[r²SCAN] Ho2Nb3Si4 [Pnma], (010) surface: adsorption energy of intact N2 (r²SCAN) = -1.03 eV
[r²SCAN] (100) Sc3GaC surface [No. 221]: adsorption energy of intact N2 (r²SCAN) = -2.18 eV
[r²SCAN] LaSnBi [Cmcm], (130) surface: adsorption energy of intact N2 (r²SCAN) = -0.74 eV
[r²SCAN] (221) Fe5Ga3 surface [No. 65]: adsorption energy of intact N2 (r²SCAN) = -0.31 eV
[r²SCAN] (100) CuZr4Te8 surface [No. 216]: adsorption energy of intact N2 (r²SCAN) = -0.32 eV
[r²SCAN] (211) Nb4CoSi surface [No. 124]: adsorption energy of intact N2 (r²SCAN) = -3.19 eV
[r²SCAN] SrAlAs [Pnma], (001) surface: adsorption energy of intact N2 (r²SCAN) = -0.34 eV
[r²SCAN] Y2Cu5Al5 [Pmmm], (001) surface: adsorption energy of intact N2 (r²SCAN) = -1.21 eV
[r²SCAN] (001) Ba6IrO2 surface [No. 12]: adsorption energy of intact N2 (r²SCAN) = -0.61 eV
[r²SCAN] Zr3Te [I-4], (110) surface: adsorption energy of intact N2 (r²SCAN) = -3.28 eV
[r²SCAN] CaLaGe2 [Amm2], (001) surface: adsorption energy of intact N2 (r²SCAN) = -0.90 eV
[r²SCAN] (0001) LiBa2Cu surface [No. 194]: adsorption energy of intact N2 (r²SCAN) = -1.24 eV
[r²SCAN] (10-14) Hf2CN surface [No. 166]: adsorption energy of intact N2 (r²SCAN) = -0.38 eV
[r²SCAN] (110) Heusler Co2NbGa surface: adsorption energy of intact N2 (r²SCAN) = -1.51 eV
[r²SCAN] (10-1) TbDyC4 surface [No. 12]: adsorption energy of intact N2 (r²SCAN) = -0.31 eV
[r²SCAN] Sr4AuZn3 [Pmm2], (001) surface: adsorption energy of intact N2 (r²SCAN) = -0.40 eV
[r²SCAN] Sr4Zn3Ge [Pmm2], (001) surface: adsorption energy of intact N2 (r²SCAN) = -0.43 eV
[r²SCAN] (010) Ca3Ir surface [No. 62]: adsorption energy of intact N2 (r²SCAN) = -0.72 eV
[r²SCAN] (011) BaIn2 surface [No. 74]: adsorption energy of intact N2 (r²SCAN) = -0.20 eV
[r²SCAN] Heusler Cu2HfAl [Fm-3m], (110) surface: adsorption energy of intact N2 (r²SCAN) = -1.39 eV
[r²SCAN] (010) Tb3PSe2 surface [No. 71]: adsorption energy of intact N2 (r²SCAN) = -0.44 eV
[r²SCAN] (311) cubic Laves phase YIr2 surface: adsorption energy of intact N2 (r²SCAN) = -1.46 eV
[r²SCAN] (010) K2MnP2 surface [No. 72]: adsorption energy of intact N2 (r²SCAN) = -0.11 eV
[r²SCAN] (310) La4Pb3 surface [No. 220]: adsorption energy of intact N2 (r²SCAN) = -3.72 eV